Task: estimate the r2SCAN meta-GGA result for a Si₂Ge≡Ge• centre near the SiO2/relaxed Si0.5Ge0.5(001) interface (0.9 Å into the Si0.5Ge0.5 from interface 1, total charge +1, reaction: Ge-H → bare Ge + H in a nearby bond) (remark: one path at one site in one model; the products have a lower arrangement; only H's modes are counted, with one too many at the saddle; the same calculation in HSE06 missed its lab check).
Answer: zero-point correction to the forward barrier (with hydrogen) -0.037 eV, zero-point correction to the forward barrier (with deuterium) -0.026 eV, zero-point correction to the reverse barrier (with hydrogen) -0.038 eV, zero-point correction to the reverse barrier (with deuterium) -0.027 eV, zero-point correction to the reaction energy (with hydrogen) 0.000 eV and zero-point correction to the reaction energy (with deuterium) 0.000 eV

Task: estimate the HSE06 hybrid DFT result for a F_O-Sc_Hf pair in polar orthorhombic HfO2 (Pca21) (charge -1, spin 1/2, on the O site with 3 Hf at a mean 2.10 Å, about C1 symmetry, nucleus: Hf with 7 O at 2.04 to 2.26 Å, 3.25 Å from the atom with the most spin) (remark: hardly checked against measurements for such a metal; this charge is never the stable one; the electron may be partly the host's own; the orbital term is left out, and may be large; the isotropic part lacks core polarization).
Answer: principal ¹⁷⁷Hf hyperfine value (smallest in size) -6.75 MHz, principal ¹⁷⁷Hf hyperfine value (middle in size) -10.9 MHz and principal ¹⁷⁷Hf hyperfine value (largest in size) 16.1 MHz